DFT results

Calculations on Ru6PtNi (space group P-6m2, No. 187) with MACE-MPA-0 (machine-learned potential) yield a formation enthalpy of 0.1 eV atom⁻¹.
Calculations on Ga4TeSeS2 (space group P3m1) with LDA (remark: doubtful: it includes the strain energy of another functional's geometry) yield a formation enthalpy of -0.6 eV atom⁻¹.
Calculations on GeSi2C3 (space group P3m1, No. 156) with optB88-vdW (remark: doubtful: it includes the strain energy of another functional's geometry) yield a formation enthalpy of 0.0 eV atom⁻¹.
With PBEsol, we obtain for BaHfSn2O7 (space group Imma, No. 74) a formation enthalpy of -2.4 eV atom⁻¹.